First-principles data

## Si dangling bond (backed by one Ge, one O and one Si) with added O near the interface of HfO2/SiO2 on Si0.75Ge0.25(001) strained to Si, 0.6 Å into the Si0.75Ge0.25 from interface 1, the upper (001) face of Si0.75Ge0.25 against SiO2
HSE results
remark: one site in one model; the passivant also bonds to other atoms; the defect moves or rebonds away from this site
total spin magnetisation in charge state +1: 0.00 μ_B
length of the shortest bond formed by the O atom, with Si, charge state +1: 1.59 angstrom
IAO charge on the oxygen atom (q = +1): -0.85 e

## aqueous half-reaction [Fe(C2H3O2)(H2O)5]²⁺ + e⁻ ⇌ [Fe(C2H3O2)(H2O)5]⁺, ligand, in any protonation state: acetate
ωB97M-V/SMD//B3LYP-D4 with no outer waters and a literature proton hydration energy results
remark: this method missed its lab check; the method's mean absolute error on like measurements is 0.49 V
standard electrode potential vs SHE: 1.46 V

## pristine Cu(111), reaction [C4H9S]* + AlCl3 → Cl* + [C4H9S]AlCl2* at a full inhibitor layer of butanethiol (bound by BuSH → C4H9S* + ½ H2; 6.1 per nm²), less one molecule per cell,, 1.48 nm² cell
optB88-vdW//r²SCAN+rVV10 results
remark: not checked against measurements; the top may be a constrained point on the way into the layer
saddle-point energy relative to the isolated reactants: -0.37 eV

## amorphous phase of In-Ga-Zn-O with 1:3:6 cation stoichiometry, O atom (of a hydroxyl; neighbours Zn at 2.08 Å (which has 5 O), Zn at 2.15 Å (5 O), In at 2.32 Å (6 O); H at 0.966 Å; 0.97 Å from the defect) at interstitial H (charge +1; as a hydroxyl; nearest metals Zn at 2.5 Å, Zn at 2.5 Å, Zn at 2.5 Å, In at 2.6 Å and Zn at 3.1 Å), 1 eV broadening, energy scale calibrated to ZnO's measured peak
LAK with a full core hole on r²SCAN geometries results
remark: not checked against measurements; a learned potential made the glass
absolute height of the 1st of 3 peaks in the oxygen K-edge absorption spectrum: 1.54 Mb
cross section at the 2nd of 3 maxima in the O K-edge NEXAFS: 0.64 Mb
O K-edge NEXAFS cross section at the 3rd of 3 maxima: 0.71 Mb